{"formula": "hexagonal tantalum nitride (TaN)", "sg": "No. 187", "case": "structure type WC, compressive load ∥ [10-10], other σ_ij = 0", "xc": "r²SCAN", "d(Ta–N) of the most stretched bond at compressive strain ε_c = 0% [Å]": 2.226, "d(Ta–N) of the most stretched bond at compressive strain ε_c = 0.8% [Å]": 2.226, "d(Ta–N) of the most stretched bond at compressive strain ε_c = 2% [Å]": 2.226, "d(Ta–N) of the most stretched bond at compressive strain ε_c = 4% [Å]": 2.227, "d(Ta–N) of the most stretched bond at compressive strain ε_c = 6% [Å]": 2.228, "d(Ta–N) of the most stretched bond at compressive strain ε_c = 8% [Å]": 2.229}